SnGeSi4 (space group P-3m1, no. 164) | rev-vdW-DF2 | density of states within about 0.4 eV of the Fermi level: 0.099 states/eV per atom